Simulation summary

With r2SCAN, we obtain for Fr2KGa3F12 (R-3m) an average QTAIM charge of Fr of 0.96 e, an average QTAIM charge of K of 0.90 e, an average QTAIM charge of Ga of 2.21 e and an average QTAIM charge of F of -0.79 e.
With r²SCAN+rVV10, we obtain for LaTe2S (Cmcm) a DOS at the Fermi level of 0.16 per eV per atom.
Calculations on Tl2VCl4 (I4/mmm) with r²SCAN+U+rVV10 yield a magnetic moment per atom of 0.0 μB per atom.
With r2SCAN, we obtain for LuCu6O8I (Fm-3m) an I 5p orbital occupancy per atom of 5.6, a barycentre of the filled part of the I 5p band referenced to the Fermi energy of -2.43 eV, an O 2p orbital occupancy per atom of 5.0 and a barycentre of the filled part of the O 2p band referenced to the Fermi energy of -4.18 eV.
With r2SCAN, we obtain for inverse spinel CuGa2O4 (Imma) a spacing between the uppermost valence band and the next one of like spin of 0.03 eV.
Calculations on RhPt6Cu (P4/mmm) with r2SCAN yield a DOS at the Fermi level of 0.97 per eV per atom.
With r²SCAN+U+rVV10, we obtain for Co2MnO6 (P-1) a cobalt electric field gradient (Vzz) of 11.9 ×10²¹ V/m², an electric field gradient asymmetry η at the cobalt nucleus of 0.91, a magnitude of e²qQ/h at the Co site of 121 MHz, a highest-frequency Co NQR line of 23.6 MHz, a manganese electric field gradient (Vzz) of 2.15 ×10²¹ V/m² and an electric field gradient asymmetry η at the manganese nucleus of 0.58.
With r²SCAN+rVV10, we obtain for Rb2ZrBr8 (C2/m) an effective hole mass for density of states calculations of 3.3 m_e, a valence band effective density of states Nv at 300 K of 1.5e+20 cm⁻³ and an energy spacing of the two uppermost valence bands of 0.34 eV.
Calculations on Y3Ru3Zn8 (Immm) with r2SCAN yield an Y 4d projected DOS at the Fermi level (states/eV per Y atom) of 0.72, a Ru 4d projected DOS at the Fermi level (states/eV per Ru atom) of 0.81 and a Zn 3d projected DOS at the Fermi level (states/eV per Zn atom) of 0.012.
Calculations on YScRuIn (P4mm) with r2SCAN yield a reflectivity (450 nm) of 50 %, a reflectivity (550 nm) of 48 %, a reflectivity (633 nm) of 54 % and a reflectivity (650 nm) of 54 %.
With r²SCAN+rVV10, we obtain for tin-119 Mössbauer spectra of CsKSnSeS2 (C2/m) a δ(Sn) relative to CaSnO3 or SnO2 of 1.36 mm/s, a Mössbauer quadrupole splitting of tin of 1.28 mm/s, a tin electric field gradient (Vzz) of -13.6 ×10²¹ V/m² and an electric field gradient asymmetry η at the tin nucleus of 0.95.
Calculations on UO2F2 (R-3m) with r²SCAN+rVV10 shifted to the HSE06 gap yield a lowest photon energy with direct absorption coefficient α_dir ≥ 1 μm⁻¹ of 5.43 eV, a theoretical absorption onset relative to the band gap of 0.43 eV, a lowest photon energy with direct absorption coefficient α_dir ≥ 10 μm⁻¹ of 6.39 eV, an α_direct at λ = 589 nm of 0.00 per μm and an ideal PCE at 0.5 μm absorber thickness (direct transitions only) of 0.0 %.
Calculations on CaRh2SiP (I4mm) with r2SCAN yield an interband ε2 at 3 eV of 11 and an interband ε2 at 5 eV of 5.8.
Calculations on Li4MnSn2Se7 (Cc) with r²SCAN+rVV10 yield an average QTAIM charge of Li of 0.88 e, an average QTAIM charge of Mn of 1.14 e, an average QTAIM charge of Sn of 1.32 e and an average QTAIM charge of Se of -1.04 e.
Calculations on Hf2TiNbN (P4/mmm) with r2SCAN yield a N 2p orbital occupancy per atom of 4.1 and a barycentre of the filled part of the N 2p band referenced to the Fermi energy of -5.09 eV.
With r2SCAN, we obtain for BaIrGe2 (Cmcm) a Ba 5d projected DOS at the Fermi level (states/eV per Ba atom) of 0.43, an Ir 5d projected DOS at the Fermi level (states/eV per Ir atom) of 0.53, a Ge 4s projected DOS at the Fermi level (states/eV per Ge atom) of 0.039 and a Ge 4p projected DOS at the Fermi level (states/eV per Ge atom) of 0.44.
With r²SCAN+rVV10, we obtain for C15H12N4O4 (P-1) a heat of formation of -0.3 eV per atom.
With r2SCAN, we obtain for NaCoIO6 (P312) a theoretical bandgap of 0.8 eV.
Calculations on LaIr2Si2 (I4/mmm) with r2SCAN yield a La 5d orbital occupancy per atom of 2.3, a barycentre of the filled part of the La 5d band referenced to the Fermi energy of -3.21 eV, a La 4f orbital occupancy per atom of 0.2, a barycentre of the filled part of the La 4f band referenced to the Fermi energy of -2.39 eV, an Ir 5d orbital occupancy per atom of 8.0 and a barycentre of the filled part of the Ir 5d band referenced to the Fermi energy of -3.77 eV.
Calculations on La5Co2Zn2 (Cmce) with r2SCAN yield a CIELAB lightness L* of 82, a redness (a*) of -1, a b* of 3 and a CIELAB chroma C* of 3.
Calculations on Tl2TeOF4 (Cmcm) with r²SCAN+rVV10 yield an average volume per atom of 18 Å³ per atom.
With r2SCAN, we obtain for V5W4Mn (P4/mmm) a V 3d orbital occupancy per atom of 3.9, a barycentre of the filled part of the V 3d band referenced to the Fermi energy of -1.66 eV, a W 5d orbital occupancy per atom of 5.1, a barycentre of the filled part of the W 5d band referenced to the Fermi energy of -2.22 eV, a Mn 3d orbital occupancy per atom of 5.8 and a barycentre of the filled part of the Mn 3d band referenced to the Fermi energy of -2.26 eV.
Calculations on Ba2BiTe4 (C2/m) with r²SCAN+rVV10 yield a Ba 5d projected DOS at the Fermi level (states/eV per Ba atom) of 0.061, a Bi 6s projected DOS at the Fermi level (states/eV per Bi atom) of 0.11, a Bi 6p projected DOS at the Fermi level (states/eV per Bi atom) of 0.13, a Te 5s projected DOS at the Fermi level (states/eV per Te atom) of 0.011 and a Te 5p projected DOS at the Fermi level (states/eV per Te atom) of 0.45.
With r²SCAN+rVV10, we obtain for CuClF2 (P-1) a heat of formation of -1.4 eV per atom.
Calculations on CaAg2Au8 (C2/m) with r2SCAN yield a DOS at EF with SOC of 0.26 per eV per atom.
Calculations on Mg4Au2Zn (R-3m) with r2SCAN yield a reflectivity (450 nm) of 81 %, a reflectivity (550 nm) of 78 %, a reflectivity (633 nm) of 70 % and a reflectivity (650 nm) of 70 %.
Calculations on PdPt2As (Cmcm) with r2SCAN yield an interband ε2 at 3 eV of 14 and an interband ε2 at 5 eV of 8.3.
Calculations on Hf2Cr4Ge3C3 (C2/c) with r2SCAN yield a minimum Cr–C interatomic distance of 2.03 Å, a minimum Hf–C interatomic distance of 2.23 Å and a minimum Cr–Ge interatomic distance of 2.64 Å.
Calculations on ThPaSbN2 (I4mm) with r2SCAN yield an electron band mass of 0.74 m_e.
With r²SCAN+rVV10, we obtain for Ba3PuSe7 (Imm2) an energy separation between the spin-up and spin-down valence band maxima of 0.18 eV and an opposite-spin CBM relative to the overall CBM of 0.47 eV.
With r²SCAN+rVV10, we obtain for GdSc2Se4 (P2/m) a minimum Sc–Se interatomic distance of 2.67 Å and a minimum Gd–Se interatomic distance of 2.83 Å.
Calculations on Mg2Pd2Au3 (C2/m) with r2SCAN yield a mean imaginary part of the interband dielectric function from 800 to 2500 nm of 28.